{"formula": "ScZn2", "sg": "P6/mmm", "xc": "HSE06", "remark": "without LO-TO splitting", "highest phonon wavenumber at q = 0 (without LO–TO splitting) [cm^-1]": 217}
{"formula": "stannite Cu2HgSiTe4", "sg": "I-42m", "case": "uniaxial [100] strain of -0.8%", "xc": "r²SCAN", "remark": "without LO-TO splitting", "highest phonon wavenumber at q = 0 (without LO–TO splitting) [cm^-1]": 351}
{"formula": "CrAl4", "sg": "Im-3m", "xc": "HSE06", "remark": "without LO-TO splitting", "highest phonon wavenumber at q = 0 (without LO–TO splitting) [cm^-1]": 424}
{"formula": "CsCl-type PdAl", "case": "(001) in-plane biaxial strain of -1.2%", "xc": "PET-MAD-S 1.6 (machine-learned potential)", "remark": "without LO-TO splitting", "highest phonon wavenumber at q = 0 (without LO–TO splitting) [cm^-1]": 244}
{"formula": "IrNi2InB", "sg": "P4/mmm", "xc": "HSEsol", "remark": "without LO-TO splitting", "highest phonon wavenumber at q = 0 (without LO–TO splitting) [cm^-1]": 724}
{"formula": "ZrIrPtNi", "sg": "Pmmm", "xc": "HSE06", "remark": "without LO-TO splitting", "highest phonon wavenumber at q = 0 (without LO–TO splitting) [cm^-1]": 222}
{"formula": "KHg2InSe4", "sg": "I222", "xc": "PBEsol", "remark": "without LO-TO splitting", "highest phonon wavenumber at q = 0 (without LO–TO splitting) [cm^-1]": 238}
{"formula": "Ga6PAs4Sb", "sg": "Pmm2", "xc": "r²SCAN", "remark": "without LO-TO splitting", "highest phonon wavenumber at q = 0 (without LO–TO splitting) [cm^-1]": 349}